We ran optB88-vdW on rev-vdW-DF2 geometries on an ordered monolayer of the carboxylic acid C12H22O2 (R-COOH → RCOO* + ½ H2, R = undec-10-enyl) on bare Rh(111) surface (4.02 molecules per square nanometre, with 1 in the computational cell) (remark: this kind of calculation missed its lab check; such changes were mostly too negative; noisy by about 0.05 eV) and found that its work function change upon coating is -1.10 eV.